First-principles data

Task: estimate the WC result for Ta₂ZrGe₆ (space group No. 21) (remark: doubtful: it includes the strain energy of another functional's geometry).
Answer: energy of mixing from ZrGe2 and TaGe2 in the P6222 structure -15.13 meV/atom